compound  system  method  remark  log₁₀ k_ub (s⁻¹), upper bound at T = 300 °C and p(N₂) = 100 Pa
the gas-phase reaction CH2F2 → CHF2 + H  -  a collision-limit estimate on r2SCAN-D4//PBE0-D3(BJ) with Lindemann falloff  not checked against measurements  -22.7
gas-phase reaction Al(N(CH3)2)2Br → Al(N(CH3)2)(CH3N)Br + CH3  -  a collision-limit estimate on PBE0-D3(BJ) with Lindemann falloff  not checked against measurements  -12.3
the gas-phase reaction Al(hfac)Cl2 → Al(hfac)Cl + Cl  hfac: hexafluoroacetylacetonate  a collision-limit estimate on r2SCAN-D4//PBE0-D3(BJ) with Lindemann falloff  not checked against measurements  -23.0
the gas-phase reaction SiF3N(CH3)2 → SiF3NCH3 + CH3  -  a collision-limit estimate on CCSD(T)//PBE0-D3(BJ) with Lindemann falloff  not checked against measurements  -14.4
gas-phase reaction Ru(cod)(CO)3 → Ru(cod)(CO)2 + CO  cod: 1,5-cyclooctadiene  a collision-limit estimate on r2SCAN-D4//PBE0-D3(BJ) with Lindemann falloff  not checked against measurements  4.5
the gas-phase reaction MoCl4 → MoCl3 + Cl  -  a collision-limit estimate on ωB97M-V//PBE0-D3(BJ) with Lindemann falloff  not checked against measurements  -13.3
gas-phase reaction Ti(CH3)Cl3 → Ti(CH3)Cl2 + Cl  -  a collision-limit estimate on CCSD(T)//PBE0-D3(BJ) with Lindemann falloff  not checked against measurements  -20.1
gas-phase reaction MoOF3 → MoOF2 + F  -  a collision-limit estimate on ωB97M-V//PBE0-D3(BJ) with Lindemann falloff  not checked against measurements  -24.5